DFT results

pair of neutral Li and Sb atoms in vacuum, lowest-lying state found, classical elastic scattering, repulsive part of the interaction, vs. relative kinetic energy by scalar-relativistic PBE0 (remark: not checked against measurements) -> MTCS at 100 eV 2.23 Å², MTCS at 300 eV 1.18 Å², MTCS at 1000 eV 0.490 Å², MTCS at 3000 eV 0.196 Å²
pair of neutral Ne and Mg atoms in vacuum, lowest-lying state found, classical elastic scattering, repulsive part of the interaction, vs. relative kinetic energy by scalar-relativistic MP2 (remark: not checked against measurements) -> MTCS at 100 eV 2.27 Å², MTCS at 300 eV 1.16 Å², MTCS at 1000 eV 0.465 Å², MTCS at 3000 eV 0.185 Å²
pair of neutral Br and Ta atoms in vacuum, lowest-lying state found, classical elastic scattering, repulsive part of the interaction, vs. relative kinetic energy by scalar-relativistic LDA (remark: not checked against measurements) -> MTCS at 100 eV 4.84 Å², MTCS at 300 eV 3.10 Å², MTCS at 1000 eV 1.74 Å², MTCS at 3000 eV 0.973 Å²
pair of neutral Nb and Xe atoms in vacuum, lowest-lying state found, classical elastic scattering, repulsive part of the interaction, vs. relative kinetic energy by scalar-relativistic r2SCAN (remark: not checked against measurements) -> MTCS at 100 eV 5.89 Å², MTCS at 300 eV 3.62 Å², MTCS at 1000 eV 1.94 Å², MTCS at 3000 eV 1.04 Å²
pair of neutral I and Hf atoms in vacuum, lowest-lying state found, classical elastic scattering, repulsive part of the interaction, vs. relative kinetic energy by scalar-relativistic MP2 (remark: not checked against measurements; less sure, as one determinant describes the pair poorly) -> MTCS at 100 eV 5.82 Å², MTCS at 300 eV 3.69 Å², MTCS at 1000 eV 2.08 Å²
pair of neutral Ga and Cd atoms in vacuum, lowest-lying state found, classical elastic scattering, repulsive part of the interaction, vs. relative kinetic energy by scalar-relativistic Hartree-Fock (remark: not checked against measurements) -> MTCS at 100 eV 4.47 Å², MTCS at 300 eV 2.88 Å², MTCS at 1000 eV 1.55 Å², MTCS at 3000 eV 0.822 Å²
pair of neutral N and Lu atoms in vacuum, lowest-lying state found, classical elastic scattering, repulsive part of the interaction, vs. relative kinetic energy by scalar-relativistic ωB97M-V (remark: not checked against measurements) -> MTCS at 100 eV 2.60 Å², MTCS at 300 eV 1.62 Å², MTCS at 1000 eV 0.835 Å², MTCS at 3000 eV 0.399 Å²
an isolated pair of neutral Sr and In atoms, lowest electronic state found, classical scattering by the repulsive part of the potential, by centre-of-mass energy by scalar-relativistic ωB97M-V (remark: not checked against measurements) -> MTCS at 100 eV 5.28 Å², MTCS at 300 eV 3.24 Å², MTCS at 1000 eV 1.81 Å², MTCS at 3000 eV 0.953 Å²